Calculated properties

crystal; system; functional; remark; result
Hf₀.₅Zr₀.₅O₂ (Pbcn, SG 60) with silicon at 3.12% of cation sites; stress-free, one quasi-random Zr16Hf15SiO64 cell; r²SCAN+rVV10; -; "CN_eff(Si) 5.8; mean bond length of silicon atoms 1.834 Å; CN_eff(Hf) 5.8; mean bond length of hafnium atoms 2.079 Å; CN_eff(Zr) 5.8; mean bond length of zirconium atoms 2.095 Å"
the gas-phase dissociative electron attachment e⁻ + TMDSO → (CH3)2SiHOSi(CH3)2⁻ + H; parent molecule: 1,1,3,3-tetramethyldisiloxane; CCSD(T)//ωB97X-D3(BJ); not checked against measurements; thermochemical threshold E_th(0 K) 2.89 eV